Formula, System, Theory, Remark, "R(H-Ge) in the transition-state geometry, new bond [Å]", d(Sn–H) at the TS (bond cleaved) [Å], Lower bound on ν_imag at the transition state [cm⁻¹]
otherwise uncovered germanium (001) surface with 2×1 periodicity, "reaction SnH2* → SnH* + H* (decomposition of an adsorbed fragment; the group's H moves to a surface Ge atom that is bonded to its site) bridging neighbouring atoms of two dimers in one row (Ge and Ge), 2.56 nm² cell", r2SCAN+rVV10, the surface rearranged as it relaxed, 2.04, 1.87, 87